r2SCAN meta-GGA predicts that an Au dopant on a Pt site in C15 Pt2La [Fd-3m, #227] (1 of 16 replaced) has an a of 7.840 Å, an average of the 6 shortest interatomic distances from the doping site of 2.784 Å and a relative change in mean atomic volume of 0.810 %. r2SCAN+rVV10 gives a Cl dopant on a N site in WC-type TaN (1 of 18 replaced) an average DOS within approximately ±0.4 eV of the Fermi level of 0.144 states/eV per atom. WC gives the (11-20) surface of RbK2I3 [P-3m1] (12.6 Å film) a calculated band gap Eg of 3.61 eV. r2SCAN+rVV10 predicts that an O dopant on a Cl site (site 2 of 3) in MoSCl3 [P-1, #2] (1 of 24 replaced) (remark: doubtful: it includes the strain energy of another functional's geometry) has a substitution energy E_sub of -0.46 eV.